First-principles data

We ran r2SCAN on Co₃WTi₂Ge₃ (space group Amm2) (remark: doubtful) and found that its volume is 13 Å³ per atom.